We ran r2SCAN on Mn substituting for Sc at the Al3Sc(111)/N-terminated TiN(111) coincidence interface (minimum-energy site, areal solute density 1/0.87 nm⁻², commensurate 1:4 surface cells, θ = 0°, ε(TiN) = -3.4%, -3.4%) (remark: an idealized interface, with no sites tried inside the TiN) and found that its nearest Al neighbor distance of the Mn solute is 2.82 Å, its nearest N neighbor distance of the Mn solute is 3.81 Å, its Bader charge of the Mn solute is -0.16 e, its Hirshfeld magnetic moment of the Mn solute is 3.53 μB and its volume of the Voronoi polyhedron around the Mn solute is 16.4 Å3.